Crystal & Space group & System & Functional & Result \\
\hline
FeSi-type ruthenium monosilicide & P2$_1$3 & biaxially strained by +1.5% in the (001) plane & DFT (LDA) & E$_{strained}$ − E$_{unstrained}$ 5.771 meV per atom; average in-plane stress (tensile positive) 4.744 GPa \\
PbSi7C8 & P3m1 & -1% uniaxial strain along [0001] & MACE-MPA-0 (machine-learned potential) & E$_{strained}$ − E$_{unstrained}$ 1.451 meV per atom; axial stress under uniaxial loading (tensile positive) -4.112 GPa \\
Cd$_4$ZnS$_3$Se$_2$ & R3m & +2.4% (0001) biaxial strain, out-of-plane dimension fixed & Stillinger-Weber (force field) & E$_{strained}$ − E$_{unstrained}$ 13.45 meV per atom; average in-plane stress (tensile positive) 3.462 GPa \\
antifluorite magnesium plumbide & - & biaxially strained by -1.5% in the (001) plane & DFT-PBEsol & E$_{strained}$ − E$_{unstrained}$ 2.958 meV per atom; average in-plane stress (tensile positive) -1.179 GPa \\